Calculations on La6CSb2 [Fm-3m] with PBEsol (remark: without LO-TO splitting) yield a highest zone-center phonon frequency of 340 cm⁻¹. Calculations on Pb3S2Te [C2/c] with PBEsol (remark: without LO-TO splitting) yield a highest zone-center phonon frequency of 199 cm⁻¹. With PET-OMat-S (machine-learned potential), we obtain for CoNi3Cu2 [P4mm] (remark: without LO-TO splitting) a highest zone-center phonon frequency of 284 cm⁻¹. Calculations on Hf5MnRh4 [P4/mmm] with r2SCAN (remark: without LO-TO splitting) yield a highest zone-center phonon frequency of 243 cm⁻¹. With MACE-MPA-0 (machine-learned potential), we obtain for Fe5Pt3Pd2 [P4/mmm] (remark: without LO-TO splitting) a highest zone-center phonon frequency of 234 cm⁻¹. Calculations on Rh2AgSi [P4/mmm] with PBEsol (remark: without LO-TO splitting) yield a highest zone-center phonon frequency of 372 cm⁻¹. With PBEsol, we obtain for Pt4Ni3Ga [I4/mmm] (remark: without LO-TO splitting) a highest zone-center phonon frequency of 248 cm⁻¹. Calculations on MnCo5Zn2 [I4/mmm] with r2SCAN (remark: without LO-TO splitting) yield a highest zone-center phonon frequency of 297 cm⁻¹.